monoclinic Pt₂S₂SeTe in Cm, No. 8; r²SCAN+rVV10; average Pt-site bond length (6 nearest neighbors) 2.510 angstrom
TiWPt2Si4 in P2/m; r2SCAN; average Pt-site bond length (6 nearest neighbors) 2.506 angstrom